Simulation summary

* Al₃BP₃As (Pmm2), +1.5% biaxial strain parallel to (001), zero out-of-plane strain: MACE-MPA-0 (machine-learned potential) strain energy 4.986 meV/atom, average of the two in-plane principal stresses (tension taken as positive) 2.742 GPa
* HfTi₂Te₆ (P3̄1m), -3% biaxial strain parallel to (0001), zero out-of-plane strain: HSE06+D3(BJ) (remark: doubtful) strain energy 17.65 meV/atom
* ordered Hf₀.₇₅Ti₀.₂₅O₂ (C2/m), -2.4% biaxial strain parallel to (001), zero out-of-plane strain: GGA-PBEsol strain energy 22.82 meV/atom, average of the two in-plane principal stresses (tension taken as positive) -12.93 GPa
* tantalum tetratelluride (P4/mcc), uniaxial strain ε = +0.8% along [001]: HISS+SOC strain energy 0.558 meV/atom, uniaxial stress (tension positive) 0.785 GPa